Simulation summary

ZrCu₂Ga (Fm3̄m) (-2.25% axial strain along [111] at fixed cross-section) was studied in HSE06 hybrid DFT, where its DOS within ~0.2 eV of E_F equals 0.237 states/eV per atom, its mean Fermi speed equals 9.249 10⁵ m/s, its strain energy per atom equals 5.646 meV per atom and its tension-positive uniaxial stress equals -5.682 GPa.